Calculated properties

Compound; Space group; Theory; Remark; Result
trigonal TiSi2S6; P-31m; HSE06; -; "elastic constant C44 77.83 GPa; Poisson's ratio νH in the Hill approximation 0.249; longitudinal sound velocity vl (polycrystalline) 7.993 km/s; transverse elastic wave velocity in the polycrystal 4.621 km/s; Debye temperature from elastic constants 593.3 K"
Cu3BiTe4; I4/mmm; PET-OMat-S (machine-learned potential); -; "elastic constant C44 12.58 GPa; Poisson's ratio νH in the Hill approximation 0.344; longitudinal sound velocity vl (polycrystalline) 3.429 km/s; transverse elastic wave velocity in the polycrystal 1.672 km/s; Debye temperature from elastic constants 192.3 K"
rhombohedral yttrium scandium antimonide (YScSb2); R-3m; PET-OMAD-S (machine-learned potential); -; "elastic constant C44 55.64 GPa; Poisson's ratio νH in the Hill approximation 0.259; longitudinal sound velocity vl (polycrystalline) 4.415 km/s; transverse elastic wave velocity in the polycrystal 2.516 km/s; Debye temperature from elastic constants 279.4 K"
WNbSi4; P4/nmm; PET-OMat-S (machine-learned potential); -; "elastic constant C44 160.5 GPa; Poisson's ratio νH in the Hill approximation 0.206; longitudinal sound velocity vl (polycrystalline) 6.971 km/s; transverse elastic wave velocity in the polycrystal 4.241 km/s; Debye temperature from elastic constants 575.5 K"
rhombohedral Ga3BP4; R3m; MACE-MPA-0 (machine-learned potential); -; "elastic constant C44 38.89 GPa; Poisson's ratio νH in the Hill approximation 0.293; empirically estimated Vickers hardness 6.288 GPa; longitudinal sound velocity vl (polycrystalline) 6.072 km/s; transverse elastic wave velocity in the polycrystal 3.284 km/s; Debye temperature from elastic constants 412.6 K"
tetragonal LaVO4; -; PET-OMAD-S (machine-learned potential); -; "elastic constant C44 20.10 GPa; Poisson's ratio νH in the Hill approximation 0.286; longitudinal sound velocity vl (polycrystalline) 4.696 km/s; transverse elastic wave velocity in the polycrystal 2.572 km/s; Debye temperature from elastic constants 342.7 K"
cubic CoNi7 intermetallic; Fm-3m; PBEsol; -; "elastic constant C44 155.1 GPa; maximum atom-resolved spin moment 1.715 μ_B; Poisson's ratio νH in the Hill approximation 0.294; longitudinal sound velocity vl (polycrystalline) 6.383 km/s; transverse elastic wave velocity in the polycrystal 3.450 km/s; Debye temperature from elastic constants 525.4 K"
trigonal Ru3Cu2Ag intermetallic; P3m1; MACE-MPA-0 (machine-learned potential); -; "elastic constant C44 55.05 GPa; Poisson's ratio νH in the Hill approximation 0.312; longitudinal sound velocity vl (polycrystalline) 5.140 km/s; transverse elastic wave velocity in the polycrystal 2.687 km/s; Debye temperature from elastic constants 370.9 K"
tetragonal Cu2SnSiP4; I-4; MACE-MPA-0 (machine-learned potential); -; "elastic constant C44 33.44 GPa; Poisson's ratio νH in the Hill approximation 0.345"
SnSi5; P3m1; GFN1-xTB (tight binding); -; "elastic constant C44 30.09 GPa; Poisson's ratio νH in the Hill approximation 0.301; empirically estimated Vickers hardness 5.286 GPa; longitudinal sound velocity vl (polycrystalline) 6.331 km/s; transverse elastic wave velocity in the polycrystal 3.378 km/s; Debye temperature from elastic constants 392.9 K"
cubic MgAuIn intermetallic; F-43m; LDA; -; "elastic constant C44 24.31 GPa; Poisson's ratio νH in the Hill approximation 0.370; longitudinal sound velocity vl (polycrystalline) 3.589 km/s; transverse elastic wave velocity in the polycrystal 1.631 km/s; Debye temperature from elastic constants 197.3 K"
tetragonal Ta3Nb2Au intermetallic; P4/mmm; SevenNet-l3i5 (machine-learned potential); doubtful: it relaxed to a cell whose proportions differ from the given one's by over 8%; "elastic constant C44 39.02 GPa; Poisson's ratio νH in the Hill approximation 0.421; longitudinal sound velocity vl (polycrystalline) 4.060 km/s; transverse elastic wave velocity in the polycrystal 1.503 km/s; Debye temperature from elastic constants 192.7 K"
tetragonal copper indium gallium telluride (Cu2InGaTe4); I-42m; LDA; -; "elastic constant C44 30.50 GPa; Poisson's ratio νH in the Hill approximation 0.325; longitudinal sound velocity vl (polycrystalline) 3.761 km/s; transverse elastic wave velocity in the polycrystal 1.917 km/s; Debye temperature from elastic constants 210.8 K"
rhombohedral SnGe3S2Se2; R3m; LDA; -; "elastic constant C44 46.05 GPa; Poisson's ratio νH in the Hill approximation 0.236; longitudinal sound velocity vl (polycrystalline) 4.236 km/s; transverse elastic wave velocity in the polycrystal 2.490 km/s; Debye temperature from elastic constants 296.7 K"
rhombohedral gold silver bromide (AuAgBr6); R-3; PBEsol; -; "elastic constant C44 10.71 GPa; Poisson's ratio νH in the Hill approximation 0.315; longitudinal sound velocity vl (polycrystalline) 1.985 km/s; transverse elastic wave velocity in the polycrystal 1.032 km/s; Debye temperature from elastic constants 113.3 K"
trigonal Zn2Al7 intermetallic; P-31m; PET-OMat-S (machine-learned potential); -; "elastic constant C44 19.04 GPa; Poisson's ratio νH in the Hill approximation 0.386; longitudinal sound velocity vl (polycrystalline) 5.191 km/s; transverse elastic wave velocity in the polycrystal 2.240 km/s; Debye temperature from elastic constants 297.8 K"
tetragonal Na5PS; P4/mmm; SevenNet-l3i5 (machine-learned potential); -; "elastic constant C44 21.13 GPa; Poisson's ratio νH in the Hill approximation 0.241; longitudinal sound velocity vl (polycrystalline) 5.112 km/s; transverse elastic wave velocity in the polycrystal 2.985 km/s; Debye temperature from elastic constants 350.6 K"
rhombohedral Al7As5Sb2; R3m; PET-OMat-S (machine-learned potential); -; "elastic constant C44 31.44 GPa; Poisson's ratio νH in the Hill approximation 0.256; empirically estimated Vickers hardness 5.310 GPa; longitudinal sound velocity vl (polycrystalline) 5.330 km/s; transverse elastic wave velocity in the polycrystal 3.052 km/s; Debye temperature from elastic constants 343.6 K"
tetragonal Ba4MgCd intermetallic; P4/mmm; SevenNet-0 (machine-learned potential); -; "elastic constant C44 4.23 GPa; Poisson's ratio νH in the Hill approximation 0.310; longitudinal sound velocity vl (polycrystalline) 2.284 km/s; transverse elastic wave velocity in the polycrystal 1.199 km/s; Debye temperature from elastic constants 110.0 K"
tetragonal ZnTiTa intermetallic; P4/nmm; MACE-MPA-0 (machine-learned potential); -; "elastic constant C44 43.09 GPa; Poisson's ratio νH in the Hill approximation 0.354; longitudinal sound velocity vl (polycrystalline) 3.982 km/s; transverse elastic wave velocity in the polycrystal 1.891 km/s; Debye temperature from elastic constants 247.7 K"
tetragonal SrPt2ZnIn intermetallic; I-4m2; PET-OMAD-S (machine-learned potential); -; "elastic constant C44 28.73 GPa; Poisson's ratio νH in the Hill approximation 0.378; longitudinal sound velocity vl (polycrystalline) 3.489 km/s; transverse elastic wave velocity in the polycrystal 1.545 km/s; Debye temperature from elastic constants 188.2 K"
SrInP; P3m1; PET-OMat-S (machine-learned potential); -; "elastic constant C44 31.46 GPa; Poisson's ratio νH in the Hill approximation 0.210; longitudinal sound velocity vl (polycrystalline) 4.089 km/s; transverse elastic wave velocity in the polycrystal 2.478 km/s; Debye temperature from elastic constants 265.3 K"
TaWMoRh; P4mm; PET-OMat-S (machine-learned potential); -; "elastic constant C44 84.66 GPa; Poisson's ratio νH in the Hill approximation 0.372; longitudinal sound velocity vl (polycrystalline) 4.760 km/s; transverse elastic wave velocity in the polycrystal 2.149 km/s; Debye temperature from elastic constants 285.8 K"
tetragonal lithium barium aluminum antimonide (LiBaAlSb2); I-4m2; PBEsol; -; "elastic constant C44 16.92 GPa; Poisson's ratio νH in the Hill approximation 0.275; longitudinal sound velocity vl (polycrystalline) 3.702 km/s; transverse elastic wave velocity in the polycrystal 2.064 km/s; Debye temperature from elastic constants 227.7 K"